DFT results

Calculations on AlCs2F6Rb (space group Fm-3m, no. 225) with DFT-r2SCAN yield an optical dielectric constant of 2.18, a lowest Γ-point optical vibrational wavenumber of 64 cm⁻¹ and a highest Γ-point phonon frequency including LO–TO splitting of 620 cm⁻¹. Calculations on Hg2AlF5·2H2O (space group I4cm, no. 108) with r2SCAN+rVV10 yield a density of 6.02 g/cc and a cohesive energy (E_coh) of 3.75 eV atom⁻¹. With DFT-r2SCAN, we obtain for Ge2Ni2Tb (space group I4/mmm, no. 139) a formation energy per atom of -0.73 eV atom⁻¹. With Boltzmann equation in PET-MAD (on a structure that the potential relaxed and DFT didn't), we obtain for NiF4 (space group I41md) (temperature: 300) an average lattice thermal conductivity at 300 K from the Boltzmann transport equation with a machine-learned potential of 9.80 W/(m K), a lattice contribution to the thermal conductivity at 300 K, maximum over all directions (Boltzmann transport, machine-learnt potential) of 11.10 W/(m K), a MLIP-BTE phonon thermal conductivity at 300 K, minimised over all directions of 7.30 W/(m K), a ratio of maximum to minimum directional lattice thermal conductivity at 300 K from the Boltzmann transport equation with a machine learning interatomic potential of 1.52, an average isotopically pure lattice thermal conductivity at 300 K (BTE, machine-learning potential) of 9.80 W/(m K) and an average phonon linewidth-to-frequency ratio at 300 K from the Boltzmann transport equation with a machine-learned interatomic potential of 1.5 %. With DFT (LDA), we obtain for La7Lu (space group Fm-3m) a volume per atom of 31.4 Å³ per atom. With r2SCAN+rVV10, we obtain for CaMgP2Se6 (space group R3, no. 146) (remark: without LO-TO splitting) a highest Γ-point phonon frequency of 484 cm⁻¹. With r2SCAN with spin-orbit coupling, we obtain for GeLi2Te3 (space group Imm2, no. 44) a r²SCAN spin-splitting energy ΔE at the VBM of 8 meV, a r2SCAN Rashba coefficient α_R at the valence band maximum of 0.15 eV Å, a fraction of the valence-band-edge spin texture along a single axis (r2SCAN) of 63 %, an overall uniaxial spin fraction at the valence band maximum in r²SCAN of 63 % and a CB-edge spin splitting Δ_c from r2SCAN of 14 meV. With r2SCAN+rVV10, we obtain for Cl6MgTe (space group R-3, no. 148) a formation energy per atom of -1.33 eV atom⁻¹.